Calculated properties

Ag segregated at the Σ5 (210)[001] symmetric tilt grain boundary in bcc Mo, substituting for Mo 1.5 Å from the boundary plane, one solute atom per 0.89 nm² by r2SCAN (remark: this method missed its lab check) → segregation energy relative to a substitutional site in bulk Mo (negative = favorable segregation) -1.12 eV